DFT results

trigonal MgCl2(0001) on trigonal Te(10-10)
functional: r2SCAN+rVV10
ideal work of separation: 0.163 J/m2
shortest interatomic distance across the interface: 3.54 Å
interfacial dipole: -0.0426 eV

cubic GaAs(110) on rhombohedral B(11-20)
functional: r2SCAN+rVV10
ideal work of separation: 1.71 J/m2
shortest interatomic distance across the interface: 2.00 Å
interfacial dipole: 0.256 eV

cubic CaF2(111) on orthorhombic Ca3AsN(110), fit 3
functional: r2SCAN+rVV10
ideal work of separation: 0.507 J/m2
shortest interatomic distance across the interface: 2.28 Å
interfacial dipole: -0.458 eV

cubic NdSe(100) on cubic GaSb(110)
functional: r2SCAN+rVV10
remark: this method failed a lab check: work of separation
ideal work of separation: 1.12 J/m2

orthorhombic AlGaN2(010) [wurtzite (10-10)] on trigonal CaMg2N2(0001)
functional: r2SCAN+rVV10
ideal work of separation: 1.63 J/m2
shortest interatomic distance across the interface: 1.98 Å
interfacial dipole: 1.88 eV

cubic Xe(110) on cubic TbNiSb(110)
functional: r2SCAN+rVV10
ideal work of separation: 0.291 J/m2
shortest interatomic distance across the interface: 3.33 Å
interfacial dipole: -0.940 eV

rhombohedral Al2O3(0001) on cubic CdTe(111)B, fit 2
functional: r2SCAN+rVV10
ideal work of separation: 1.18 J/m2
shortest interatomic distance across the interface: 2.24 Å
interfacial dipole: 0.819 eV

P63/mmc Zn(0001) on Pm-3m NbRh3(111), fit 2
functional: r2SCAN+rVV10
ideal work of separation: 3.20 J/m2
shortest interatomic distance across the interface: 2.44 Å
work function difference (Zn minus NbRh3): -0.813 eV

monoclinic TaSb2(001) on cubic KBr(110)
functional: r2SCAN+rVV10
remark: this method failed a lab check: work of separation
ideal work of separation: 0.323 J/m2

Fm-3m Au(100) on P-6m2 NbN(10-10)
functional: r2SCAN+rVV10
ideal work of separation: 1.77 J/m2
shortest interatomic distance across the interface: 2.22 Å
work function difference (Au minus NbN): -0.503 eV

hexagonal C(0001) on orthorhombic ZrSi2(010), fit 4
functional: r2SCAN+rVV10
ideal work of separation: 1.29 J/m2
shortest interatomic distance across the interface: 2.47 Å
work function difference (C minus ZrSi2): 1.04 eV

rhombohedral AlF3(01-12) on rhombohedral TeO3(01-12)
functional: r2SCAN+rVV10
ideal work of separation: 2.42 J/m2
shortest interatomic distance across the interface: 1.82 Å
interfacial dipole: 0.700 eV

F-43m ZnS(110) on Ia-3 Ho2O3(110)
functional: r2SCAN+rVV10
ideal work of separation: 1.49 J/m2
shortest interatomic distance across the interface: 1.94 Å
interfacial dipole: 2.64 eV

cubic Li3Sb(110) on cubic InSb(110)
functional: r2SCAN+rVV10
ideal work of separation: 1.12 J/m2
shortest interatomic distance across the interface: 2.80 Å
interfacial dipole: -0.250 eV

cubic SrF2(110) on hexagonal InGaO3(11-20)
functional: r2SCAN+rVV10
ideal work of separation: 0.823 J/m2
shortest interatomic distance across the interface: 2.14 Å
interfacial dipole: -0.700 eV

rhombohedral PtCoO2(01-12) on cubic BeTe(110)
functional: r2SCAN+rVV10
remark: this method failed a lab check: work of separation
ideal work of separation: 0.980 J/m2

cubic Ca(100) on orthorhombic Y3Ge5(011)
functional: r2SCAN+rVV10
ideal work of separation: 2.07 J/m2
shortest interatomic distance across the interface: 2.93 Å
work function difference (Ca minus Y3Ge5): -1.57 eV

Fm-3m ErAs(100) on Pnnm FeP2(101)
functional: r2SCAN+rVV10
remark: this method failed a lab check: work of separation
ideal work of separation: 1.80 J/m2

cubic LiH(100) on tetragonal CaHI(001)
functional: r2SCAN+rVV10
ideal work of separation: 0.196 J/m2
shortest interatomic distance across the interface: 3.18 Å
interfacial dipole: -0.0400 eV

tetragonal BAsO4(100) on cubic CsHgF3(110)
functional: r2SCAN+rVV10
ideal work of separation: 1.25 J/m2
shortest interatomic distance across the interface: 1.41 Å
interfacial dipole: 1.84 eV

Fm-3m NaCl(110) on I-42d ZnSnP2(110), fit 2
functional: r2SCAN+rVV10
ideal work of separation: 0.711 J/m2
shortest interatomic distance across the interface: 2.63 Å
interfacial dipole: -1.38 eV

C2/m Ga2O3(100) on P42/mnm GeO2(110)
functional: r2SCAN+rVV10
ideal work of separation: 0.631 J/m2
shortest interatomic distance across the interface: 2.08 Å
interfacial dipole: 0.953 eV

IrTe2 bilayer
functional: r2SCAN+rVV10
remark: this method failed a lab check: work of separation
W_sep: 0.817 J/m2

Fm-3m BaO(100) on Pm-3m Ca3PN(110)
functional: r2SCAN+rVV10
ideal work of separation: 1.02 J/m2
shortest interatomic distance across the interface: 2.22 Å
interfacial dipole: -0.546 eV

tetragonal MgSb2O6(100) on cubic CdTe(100)
functional: r2SCAN+rVV10
ideal work of separation: 0.627 J/m2
shortest interatomic distance across the interface: 2.31 Å
interfacial dipole: 0.824 eV

cubic CaF2(110) on orthorhombic Ca2SnO4(101), fit 2
functional: r2SCAN+rVV10
ideal work of separation: 1.18 J/m2
shortest interatomic distance across the interface: 2.18 Å
interfacial dipole: -0.0559 eV

cubic SrO(100) on rhombohedral MgCN2(11-20), fit 3
functional: r2SCAN+rVV10
ideal work of separation: 0.617 J/m2
shortest interatomic distance across the interface: 2.00 Å
interfacial dipole: -1.12 eV

cubic ZnAl2O4(110) on tetragonal Ga2AsP(100) [zincblende (110)]
functional: r2SCAN+rVV10
ideal work of separation: 1.24 J/m2
shortest interatomic distance across the interface: 1.92 Å
interfacial dipole: -0.157 eV

Fm-3m KF(100) on Fm-3m CeO2(110)
functional: r2SCAN+rVV10
ideal work of separation: 0.932 J/m2
shortest interatomic distance across the interface: 2.50 Å
interfacial dipole: -1.18 eV

tetragonal YVO4(100) on tetragonal GdVO4(100)
functional: r2SCAN+rVV10
ideal work of separation: 1.59 J/m2
shortest interatomic distance across the interface: 2.29 Å
interfacial dipole: 0.0730 eV

P63/mmc Ti2GaN(0001) on 4H SiC(0001)A, fit 2
functional: r2SCAN+rVV10
remark: this method failed a lab check: work of separation
ideal work of separation: 5.46 J/m2

tetragonal BaMoO4(001) on cubic CdS(110), fit 2
functional: r2SCAN+rVV10
ideal work of separation: 0.561 J/m2
shortest interatomic distance across the interface: 2.34 Å
interfacial dipole: -0.880 eV